Computed values

Within r2SCAN, the 119Sn nuclear gamma resonance (NGR) spectrum of Sn₂TaNbSe₄ (No. 187) is found to have an isomer shift at Sn nuclei (CaSnO₃ or SnO₂ standard) of 3.13 mm/s, a quadrupole splitting ΔEQ of Sn of -1.17 mm/s, an electric field gradient Vzz at Sn of 14.1 ×10²¹ V/m² and a Sn quadrupolar asymmetry parameter ηQ of 0.00.

Within r2SCAN, Ti₂WRh (No. 123) is found to have a volume per atom of 15.3 Å³ per atom.

LaMg₁₄Al (No. 187) was studied in r2SCAN, where its nearest-neighbour bond length d(Mg–Al) equals 3.07 Å, its nearest-neighbour spacing d(Mg–Mg) equals 3.09 Å and its nearest-neighbour bond length d(La–Mg) equals 3.26 Å.

Within r2SCAN, SrAgAsO₄ (No. 63) is found to have an electric field gradient Vzz at Ag of -10.1 ×10²¹ V/m², an Ag quadrupolar asymmetry parameter ηQ of 0.53, an electric field gradient Vzz at Sr of 2.65 ×10²¹ V/m², a Sr quadrupolar asymmetry parameter ηQ of 0.75, a Sr quadrupolar coupling constant CQ (absolute value) of 19.6 MHz and a frequency of the uppermost Sr NQR line of 3.10 MHz.

Ba₂Zn(BO₃)₂ (No. 166) was studied in r2SCAN, where its ΔE(VB1–VB2) equals 0.20 eV.

Within r²SCAN+U shifted to the HSE06 gap, MnTi2GeO6 (R3) is found to have a calculated absorption onset relative to the band gap of 0.29 eV, a threshold energy for direct absorption of 10 per micrometer of 2.73 eV, a coefficient of direct absorption for 589 nm light of 0.00 per μm and a limiting efficiency of a 0.5-micrometre-thick solar cell based on the direct absorption spectrum of 9.8 %.

Within r2SCAN, Li3CmSe3 (R-3) is found to have an electron effective mass mn* (density of states) of 19 m_e, a NC (300 K) of 2.2e+21 cm^-3, an energy separation to the next conduction band of the same spin of 0.02 eV, an effective mass of a hole (m*h) of 1.0 m_e, a m*_DOS,h of 1.4 m_e and a Nv at 300 K of 4e+19 cm^-3.

Within r²SCAN+rVV10, PHF2 (P212121) is found to have a mean Bader effective charge QB of P of 2.16 e, a mean Bader effective charge QB of H of -0.51 e and a mean Bader effective charge QB of F of -0.82 e.

Within r²SCAN+U, Li₂FeIn(P₂O₇)₂ (No. 1) is found to have a largest sphere-integrated spin magnetic moment of 4.05 μB.

TlCuScS₃ (No. 11) was studied in r2SCAN, where its imaginary dielectric function ε2 (interband only) at 3 eV equals 4.5 and its imaginary dielectric function ε2 (interband only) at 5 eV equals 9.8.

Within r2SCAN, BaRh3Cu2 (P6/mmm) is found to have a number of 5p electrons per barium atom in filled states of 6.0, a band center ε_5p − EF of occupied Ba states of -12.44 eV, a number of 4d electrons per rhodium atom in filled states of 8.4, a band center ε_4d − EF of occupied Rh states of -1.99 eV, a number of 3d electrons per copper atom in filled states of 9.7 and a band center ε_3d − EF of occupied Cu states of -2.68 eV.

Within r2SCAN, La₅Cu₂ (No. 15) is found to have a Bader volume averaged over La sites of 31.2 Å³ and a Bader volume averaged over Cu sites of 28.9 Å³.